Crystal & Symmetry & System & Method & Electronic density of states near the Fermi level (within about 0.2 eV) [states/eV per atom] & Strain-induced change in total energy [meV/atom] & Uniaxial stress σ (positive in tension) [GPa] \\
\hline
orthorhombic ordered Hf$_{0.5}$Ti$_{0.5}$Si$_2$ & Amm2, #38 & +2.4% [100] uniaxial strain & PBEsol & 0.243 & 6.535 & 5.983 \\
trigonal SrGaAl$_2$Si & P$\bar{3}$m1, #164 & +2% strain along [1$\bar{1}$00], no Poisson relaxation & PBE & 0.329 & 2.840 & 1.808 \\